{"formula": "MnTi2S6", "sg": "C2/m, no. 12", "xc": "r2SCAN+rVV10", "computed direct-gap volume deformation potential aV [eV]": 2.26, "fractional change in magnetic moment per fractional change in volume": 0.23, "bulk modulus [GPa]": 30.6}
{"formula": "SrMgSn2Se4", "sg": "P2/m, no. 10", "xc": "r2SCAN+rVV10", "computed direct-gap volume deformation potential aV [eV]": 1.95, "bulk modulus [GPa]": 54.5}